Calculated properties

With r2SCAN on HSE06 geometries, we obtain for a vacancy of O next to interstitial H in monoclinic ZrO2 [P21/c] (charge -2, spin 1/2, on the O site with 4 Zr at a mean 2.21 Å, about C1 symmetry, nucleus: Zr with 6 O at 2.11 to 2.29 Å, with the most spin) (remark: hardly checked against measurements for such a metal; much of the isotropic part may be the PAW potential's error; the isotropic part is numerically unsure by about 3 MHz; the orbital term is left out, and may be large; the isotropic part lacks core polarization; in a test radical the isotropic part was over 25% off the all-electron value) a ⁹¹Zr isotropic hyperfine coupling constant of 24.6 MHz.